Calculations on iron monoantimonide in P63/mmc with PET-OMat-S (machine-learned potential) yield a cell volume per atom of 17.5 Å3/atom.

With rev-vdW-DF2, we obtain for a sheet of HfZrSe2Te2 in P2/m (1 layer) a work function Φ of 5.11 eV.

Calculations on a neutral Br vacancy in rutile-type CaBr2 in P42/mnm (24-atom cell, Br-rich) with PBE (remark: doubtful: it includes the strain energy of another functional's geometry) yield a defect formation enthalpy ΔHf of 4.36 eV.

Calculations on hafnium orthosilicate in P21/c with PBE (remark: doubtful: it includes the strain energy of another functional's geometry) yield a heat of formation of -2.95 eV per atom. In the lab, HfSiO4 (hafnon (zircon structure), I41/amd) shows a formation enthalpy of -2050.6 kJ/mol (298 K, drop solution calorimetry).

Calculations on the point defect Ge_{Ga} in Al2GaSrAs in P3m1 (sublattice concentration 1/6) with PBEsol yield a DOS within ~0.4 eV of EF of 0.259 states/eV per atom.

Calculations on SnGeO4 in I41md with rigid-ion Morse (force field) yield a cell volume per atom of 10.7 Å3/atom.

With PET-OMat-S (machine-learned potential), we obtain for NbTa3C4 in Pm-3m a cell volume per atom of 11.3 Å3/atom.

Calculations on Ta6Fe7 in R-3m with SevenNet-l3i5 (machine-learned potential) yield a cell volume per atom of 14.0 Å3/atom.